First-principles data

[DFT (PBEsol)] MnCo2Al3 (P4/mmm): compression modulus = 175 GPa
[r2SCAN meta-GGA] Hf3ZrGaSi (C2, no. 5): compression modulus = 131 GPa
[SevenNet-l3i5 (machine-learned potential)] KInCl3 (R3, no. 146): compression modulus = 13 GPa
[r2SCAN meta-GGA] Nb3S (Pm-3n, no. 223): compression modulus = 172 GPa
[DFT (PBEsol)] MgIn2As2 (P63/mmc, no. 194): compression modulus = 53 GPa
[PET-OMat-S (machine-learned potential)] TaNb3As4Se4 (C2): compression modulus = 104 GPa
[rVV10] Hf2SSe3 (Pmn21, no. 31): compression modulus = 35 GPa
[DFT (PBEsol)] Zr4AsN2S (P-6m2): compression modulus = 186 GPa
[HSE06 hybrid DFT] Lu4Se3S (Pm-3m, no. 221): compression modulus = 95 GPa
[MACE-MPA-0 (machine-learned potential)] TaNbV2Ni12 (Fmm2, no. 42): compression modulus = 208 GPa
[DFT (PBEsol)] Sr5Ca (P-62m): compression modulus = 13 GPa
[PET-OMat-S (machine-learned potential)] Ni5In (Cmmm, no. 65): compression modulus = 169 GPa
[DFT (PBEsol)] CuCoS2 (R-3m, no. 166): compression modulus = 117 GPa
[DFT (PBEsol)] Ga2GeS (I-42d): compression modulus = 64 GPa
[MACE-MPA-0 (machine-learned potential)] Sc6PtSe2 (P-62m, no. 189): compression modulus = 81 GPa
[PET-OMat-S (machine-learned potential)] ZrMnPt2 (I-4m2, no. 119): compression modulus = 146 GPa
[DFT (PBEsol)] ScFe4As2 (P42/mnm, no. 136): compression modulus = 172 GPa
[DFT (PBEsol)] Co3PtAl4 (Im-3m, no. 229): compression modulus = 191 GPa
[rigid-ion Morse (force field)] CaZrSiGeO7 (P1, no. 1): compression modulus = 155 GPa
[PET-OMAD-S (machine-learned potential)] CaAs2 (Pnma, no. 62): compression modulus = 51 GPa
[PET-OMat-S (machine-learned potential)] Pu4Bi3Sb (Pm-3m, no. 221): compression modulus = 49 GPa
[PET-MAD-S 1.6 (machine-learned potential)] V3Cu (Cmmm, no. 65): compression modulus = 157 GPa
[r2SCAN meta-GGA] Ag2Rh2Pt5 (Imm2): compression modulus = 219 GPa
[HISS] La2WO6 (P21/c, no. 14): compression modulus = 60 GPa
[DFT (PBEsol)] Hf2Pt2GaBi (I-42d, no. 122): compression modulus = 143 GPa
[r2SCAN meta-GGA] AgZnHgGaS2Se2 (Cm, no. 8): compression modulus = 57 GPa
[DFT (PBEsol)] RhAg7 (Fm-3m, no. 225): compression modulus = 134 GPa
[MEAM (force field)] CoCu (P4/nmm, no. 129): compression modulus = 152 GPa
[MACE-MPA-0 (machine-learned potential)] V2FePt5 (Cmmm, no. 65): compression modulus = 245 GPa
[DFT (PBEsol)] Nb4GaSb2 (I4/mcm, no. 140): compression modulus = 137 GPa
[DFT (PBEsol)] LaZnGe (Cmcm, no. 63): compression modulus = 80 GPa
[SevenNet-0 (machine-learned potential)] Hf4IrAu (P4/mmm, no. 123): compression modulus = 135 GPa